We ran LAK on MgB$_{7}$ in No. 74 (remark: doubtful: it includes the strain energy of another functional's geometry) and found that its energy of formation is -0.14 eV per atom.

We ran DFT-HSE06 on AgBiSF$_{2}$ in No. 63 and found that its energy of formation is -1.38 eV per atom.

We ran PET-OMat-S (machine-learned potential) on TiMoGe in No. 62 and found that its energy of formation is -0.47 eV per atom.

When Mo4Ru6CoNi in Cm is calculated with DFT-PBEsol, the energy of formation is 0.10 eV per atom.

We ran DFT-PBEsol on Mg$_{5}$ZnGeO$_{8}$ in No. 71 and found that its energy of formation is -2.46 eV per atom.

We ran r2SCAN+rVV10 on an isolated sheet of Hf$_{2}$S$_{3}$Te in No. 6 (1 layer) (remark: doubtful: it includes the strain energy of another functional's geometry) and found that its energy of formation is -1.58 eV per atom.

When Ta$_{4}$Ni$_{3}$PtSi$_{4}$ in No. 215 is calculated with DFT-r2SCAN, the energy of formation is -0.36 eV per atom.

When K2NaCrF6 in Fm-3m is calculated with DFT (LDA) (remark: doubtful: it includes the strain energy of another functional's geometry), the energy of formation is -3.08 eV per atom.

When SrLaAuSTe$_{2}$ in No. 63 is calculated with PBEsol+D3(BJ) (remark: doubtful: it includes the strain energy of another functional's geometry), the energy of formation is -1.42 eV per atom.

When cubic antiperovskite Ba$_{3}$SnO is calculated with AM05, the energy of formation is -1.53 eV per atom.

We ran DFT (LDA) on PtB in No. 139 (remark: doubtful: it includes the strain energy of another functional's geometry) and found that its energy of formation is -0.10 eV per atom.

When Y$_{6}$Rh$_{4}$Zn$_{5}$Au in No. 38 is calculated with DFT-PBEsol, the energy of formation is -0.60 eV per atom.

When Ge$_{2}$Bi$_{2}$Se$_{5}$ in No. 164 is calculated with rev-vdW-DF2, the energy of formation is -0.32 eV per atom.

We ran SevenNet-0 (machine-learned potential) on Ca$_{2}$GeO$_{4}$ in No. 70 and found that its energy of formation is -2.61 eV per atom.

When RuTlF$_{6}$ in No. 166 is calculated with SCAN+rVV10 (remark: doubtful: it includes the strain energy of another functional's geometry), the energy of formation is -2.05 eV per atom.

When LaRhNiGa2 in P4/nmm is calculated with DFT-r2SCAN, the energy of formation is -0.75 eV per atom.

We ran MACE-MPA-0 (machine-learned potential) on Nb$_{4}$B$_{2}$SnAs in No. 187 and found that its energy of formation is -0.55 eV per atom.

We ran DFT-PBEsol on GdFeC$_{2}$ in No. 38 (remark: doubtful) and found that its energy of formation is -0.34 eV per atom.

We ran MACE-MPA-0 (machine-learned potential) on CrMn$_{5}$ in No. 38 and found that its energy of formation is 0.04 eV per atom.

We ran DFT-HSE06 on V$_{3}$Mo$_{5}$ in No. 123 and found that its energy of formation is -0.15 eV per atom.

When Nb$_{4}$Se$_{3}$S$_{5}$ in No. 8 is calculated with r2SCAN-L (remark: doubtful: it includes the strain energy of another functional's geometry), the energy of formation is -1.07 eV per atom.

When MgSn4ZnO6 in Cm is calculated with rVV10, the energy of formation is -1.54 eV per atom.

We ran rev-vdW-DF2 on an isolated sheet of BiSbS$_{2}$I$_{2}$ in No. 31 (1 layer) and found that its energy of formation is -0.50 eV per atom.

We ran PET-MAD-S 1.6 (machine-learned potential) on Pb3CdS4 in Pm-3m and found that its energy of formation is -0.66 eV per atom.

When V$_{4}$Au$_{2}$CN in No. 164 is calculated with DFT-HSE06 (remark: doubtful: it includes the strain energy of another functional's geometry), the energy of formation is -0.57 eV per atom.

We ran rVV10 on an isolated sheet of BaSeS in No. 63 (1 layer) and found that its energy of formation is -1.39 eV per atom.

We ran r2SCAN+SOC on Cu3Au-type Pt$_{3}$In (remark: doubtful: it includes the strain energy of another functional's geometry) and found that its energy of formation is -0.40 eV per atom.

We ran BLYP on CsK$_{3}$Sc$_{4}$Te$_{8}$ in No. 44 (remark: doubtful: it includes the strain energy of another functional's geometry) and found that its energy of formation is -1.38 eV per atom.

When Zn2SiO4-V in Imma is calculated with BEEF-vdW (remark: doubtful: it includes the strain energy of another functional's geometry), the energy of formation is -1.96 eV per atom. When Zn2SiO4 (R-3) is measured, the formation enthalpy is -2.4233 eV/atom (298 K).

When Sc$_{2}$ZrCoCu$_{2}$Al$_{3}$ in No. 38 is calculated with DFT (LDA) (remark: doubtful: it includes the strain energy of another functional's geometry), the energy of formation is -0.50 eV per atom.

We ran PET-OMat-S (machine-learned potential) on Zr$_{3}$Ta$_{3}$Ir$_{2}$ in No. 155 and found that its energy of formation is -0.42 eV per atom.

When YPtAu$_{2}$ in No. 139 is calculated with DFT-r2SCAN, the energy of formation is -0.84 eV per atom.